Simulation summary

We ran PET-OMAD-S (machine-learned potential) on Sc5PSe4 in I4/m, tetragonal and found that its ΔEf is -1.72 eV atom⁻¹.
We ran GGA-PBEsol on a Ge substitutional on Al (14-fold site) in V2Al3 in C2/m, monoclinic (16.7% Ge substitution) (remark: doubtful: the average over energy may be far from the value at the Fermi level itself, and can even change the other way) and found that its density of states N(E) averaged over approximately EF ± 0.4 eV is 0.514 states/eV per atom.
When a neutral P vacancy (site 3 of 4) in TaNb5As2P4 in P1 (48-atom cell, from the pure elements) is calculated with r²SCAN, the energy of formation is 4.48 eV.
We ran r²SCAN+D3(BJ) on NbSnTe3Se in Pm, monoclinic and found that its density of states N(E) averaged over approximately EF ± 0.4 eV is 0.392 states/eV per atom.
When MnCo3Ni4Al8 in I4/mmm, tetragonal is calculated with MACE-MPA-0 (machine-learned potential), the K0 is 164 GPa.
When a Nb substitutional on Hf in K2HfTeO6 in Fm-3m, cubic (1 of 4 replaced) is calculated with AM05 (remark: doubtful: it includes the strain energy of another functional's geometry), the energy of substitution is 2.65 eV.
When a Fe substitutional on Ir in Ca5Ir3O12 in P-62m, hexagonal (1 of 6 replaced) is calculated with HSE, the spin polarisation in the vicinity of the Fermi level is -68.61 %, the net spin magnetization integrated over the cell is 1 Bohr magnetons and the largest local spin magnetic moment μ_spin is 3.586 Bohr magnetons.
We ran r²SCAN on the CdZn2S2Se(11-20) surface in R3m, rhombohedral (9.8 Å slab) and found that its theoretical electronic band gap is 2.22 eV.
When neutral antisite Pt on the Sn sublattice (next to 4 S and 2 Se) in SnPtS3Se in C2/m, monoclinic (48-atom supercell, elemental reference states) is calculated with r²SCAN+SOC (remark: doubtful: it includes the strain energy of another functional's geometry), the energy of formation is -0.05 eV.
When the Pd2PtGe2(010) surface in Cmc2_1, orthorhombic (13.6 Å slab) is calculated with r²SCAN, the surface energy is 1.00 J/m2.
When Sc3Ir2Ga4 in C2/m, monoclinic is calculated with SOGGA, the density of states N(E) averaged over approximately EF ± 0.2 eV is 0.500 states/eV per atom.
When Sc2Ni2Se7 in Fd-3m, cubic is calculated with HSEsol, the theoretical electronic band gap is 0.00 eV.
We ran revTPSS on a Sc substitutional on Ti in Ti2Ir6B in Fm-3m, cubic (1 of 8 replaced) (remark: doubtful: it includes the strain energy of another functional's geometry) and found that its energy of substitution is -0.46 eV.
We ran r²SCAN on Bi substituting for Sn (site 1 of 2) in SnGe4 in Cm (1 in 6) and found that its density of states N(E) averaged over approximately EF ± 0.4 eV is 0.160 states/eV per atom.
We ran HSE on the RuPdGa2(110) surface in P4/mmm, tetragonal (8.6 Å slab) (remark: doubtful) and found that its work function φ is 4.79 eV.
We ran r²SCAN+rVV10 on a neutral Cu interstitial in Lu2GeSiO7 in Cm, monoclinic (33-atom simulation cell) and found that its net spin magnetization integrated over the cell is 1 Bohr magnetons and its largest local spin magnetic moment μ_spin is 0.095 Bohr magnetons.
We ran GGA-PBEsol on the (001) surface of Nb2O2F3 in C2/c (10.7 Å film) and found that its theoretical minimum direct energy gap is 0.433 eV.
When Pd2Te3 in R-3m is calculated with r²SCAN, the a-axis lattice constant is 4.011 Å and the unit cell dimension c is 25.34 Å.
We ran r²SCAN on the ordered In1.5Al0.5O3(11-20) surface in P-6m2, hexagonal (6.8 Å slab) and found that its electron affinity χ is 4.60 eV.
We ran GGA-PBEsol on the VNiGe(110) surface in Pnma, orthorhombic (4.6 Å slab) and found that its surface energy is 1.92 J/m2.
When Ta4Cr3WN4 in I4mm is calculated with r²SCAN, the density of states N(E) averaged over approximately EF ± 0.4 eV is 0.328 states/eV per atom, the Hill-averaged shear modulus GH is 192.1 GPa, the Young's modulus (Voigt–Reuss–Hill average) is 481.2 GPa, the ΔE_mix vs. P4/nmm TaCrN and P4/nmm TaWN is 6.201 meV per atom, the Poisson's ratio (Hill) is 0.252 and the vL (polycrystal) is 6.527 km s⁻¹.
We ran GGA-PBEsol on the AcCuF6(11-20) surface in R-3m, rhombohedral (7.1 Å slab) and found that its largest local spin magnetic moment μ_spin is 1.055 Bohr magnetons.
When RaAg2SiSe4 in I222, orthorhombic is calculated with GGA-PBEsol, the theoretical minimum direct energy gap is 0.615 eV.
We ran r²SCAN on the CsTiSeS2(110) surface in P-1, triclinic (3.4 Å slab) (remark: doubtful: it includes the strain energy of another functional's geometry) and found that its surface energy is 0.67 J/m2.